aluminum indium antimonide Al5InSb6 (space group P31m) | PBEsol0 | energy of mixing from InSb and AlSb in the P63mc structure 0.715 meV/atom